Calculated properties

* RbBiSe2 (R-3m): r2SCAN+rVV10 energy of formation -0.91 eV/atom
* Cs2NiAs2 (Cmcm): DFT (r2SCAN) energy of formation -0.55 eV/atom
* cubic Dy3InC (Pm-3m, No. 221): r2SCAN+rVV10 energy of formation -0.70 eV/atom
* monoclinic Rb2CO2(C2O4) (P2/m, No. 10): DFT (r2SCAN) energy of formation -1.55 eV/atom
* triclinic FeNi3Al2Si2 (P1, No. 1): DFT (r2SCAN) energy of formation -0.50 eV/atom
* tetragonal Zr6CoPd2 (I4/mcm, No. 140): DFT (r2SCAN) energy of formation -0.36 eV/atom
* hexagonal TmMg3 (P6_3/mmc, No. 194): DFT-PBE energy of formation -0.03 eV/atom
* Ni5Mn2O8 (Immm): r2SCAN+U energy of formation -1.47 eV/atom
* tetragonal Cr(SO4)F (I-4, No. 82): DFT (r2SCAN) energy of formation -1.96 eV/atom
* CsTcO(OH)F2 (Pnma): DFT (r2SCAN) energy of formation -2.11 eV/atom
* hexagonal La3WN5 (P6_3mc, No. 186): DFT (r2SCAN) energy of formation -1.27 eV/atom
* hexagonal LaZnGa (P6_3mc, No. 186): DFT (r2SCAN) energy of formation -0.63 eV/atom
* LaPtSn (P-62m), no spin: DFT-PBE energy of formation -1.07 eV/atom
* orthorhombic BaHAt (Pnma, No. 62): r2SCAN+rVV10 energy of formation -1.27 eV/atom
* orthorhombic AuMo2S4Br (Pmc2_1, No. 26): r2SCAN+rVV10 energy of formation -0.74 eV/atom
* cubic CaPb3N (Pm-3m, No. 221): DFT-PBE energy of formation 0.34 eV/atom